First-principles data

a-Al2O3/a-In3GaZn2O8 stack, Al atom (bonded to 4 O at 1.72 to 1.85 Å; 2.2 Å from the defect's centre; 2.2 Å into the amorphous Al2O3 from the interface) at an O vacancy (charge +2; 2.1 Å into the amorphous Al2O3 from the interface) in a stack by HSE06 ΔSCF (remark: atoms' shifts narrowly missed their lab check; one small model of the interface; includes a wider rearrangement of the stack; atoms move off their sites; the frozen core made Al's shifts 12% off in test molecules) => Al 2p binding energy shift relative to the average inside the defect-free amorphous Al2O3 0.83 eV